First-principles data

We ran PBE on Ti2SiGe (Pmmm) and found that its length of lattice vector a is 3.662 Å, its cell parameter along the b axis is 3.783 Å and its c is 4.464 Å. When TiVP2S6 (C2) is calculated with PBE+D3(BJ) (remark: doubtful), the length of lattice vector a is 5.822 Å, the cell parameter along the b axis is 10.09 Å, the c is 6.499 Å, the crystallographic density Dx is 3.219 g/cm³, the average nearest-neighbor distance is 2.137 Å and the ∠(a, c) of the conventional cell is 107.4 °. We ran r²SCAN on Ge2Si3 (C2/m) and found that its length of lattice vector a is 6.772 Å, its cell parameter along the b axis is 3.912 Å and its c is 16.10 Å. When a sheet of titanium trisulfide (TiS3) is calculated with r²SCAN, the length of lattice vector a is 3.416 Å, the cell parameter along the b axis is 5.038 Å, the average nearest-neighbor distance is 2.245 Å, the height difference Δz between the highest and lowest atoms is 5.664 Å and the average bond length from Ti to its 8 closest atoms is 2.528 Å.